Calculated properties

1. GaInO₃ (No. 161): WC electron effective mass m* 0.16 m_e
2. HfNbVIrO₈ (No. 47): PET-OMat-S (machine-learned potential) lowest optical-branch frequency at the BZ center (negative for an imaginary mode) -103.4 cm^-1
3. HfZr₃Si₄S₄ (No. 107): MACE-MPA-0 (machine-learned potential) ΔHf -1.20 eV atom⁻¹
4. 18R-ZnS (No. 160), uniaxially strained by -1% along [0001]: WC electron effective mass m* 0.17 m_e [lab value: unstrained ZnS (phase not stated): electron mass 0.28 m_e (300 K)]